Computed values

orthorhombic AlSc2N3 (space group Immm, orthorhombic)
functional: M05-2X
calculated band gap: 4.44 eV

Ti2CuAl3 (space group P3m1)
functional: DFT-PBEsol
calculated band gap: 0.00 eV

orthorhombic Ti2PbO5 (space group Pmmn, orthorhombic), at 6 GPa
functional: GW (G₀W₀@PBE)
calculated band gap: 3.70 eV

orthorhombic Sn4O2F2IBr (space group Cmm2, orthorhombic)
functional: SG4
calculated band gap: 1.48 eV